Computed values

According to r²SCAN, scandium silver germanide (Sc3Ag4Ge4) [Immm] has a plasma energy ħω_p of 2.86 eV, an RMS Fermi velocity of 4.60 ×10⁵ m/s, a ρλ of 30.9 ×10⁻¹⁶ Ω m², a min. plasma freq. of 1.99 eV, a maximum Drude plasma frequency of 3.54 eV and a ρλ along the most favorable axis of 22.5 ×10⁻¹⁶ Ω m².